Within r²SCAN, thortveitite-type In2Ge2O7 (ε_biax = +0.5% in the (001) plane) is found to have a longest distance from In to its first shell of neighbours of 2.241 Å and a strain normal to the (001) plane of -0.533 %.
Within HSE06, In5P2As3 in Cm (at 3 GPa) is found to have a longest distance from In to its first shell of neighbours of 2.607 Å and a change in volume of -4.268 %.
Within HSE06+D3, InSbS4 in No. 10 (-0.5% strain applied along the [010] axis) is found to have a longest distance from In to its first shell of neighbours of 2.643 Å and a mean transverse strain of 0.131 %.
the La-In compound La3In2 in No. 71 (ε_biax = -2.4% in the (010) plane) was studied in r²SCAN, where its longest distance from In to its first shell of neighbours equals 3.472 Å and its strain normal to the (010) plane equals 1.794 %.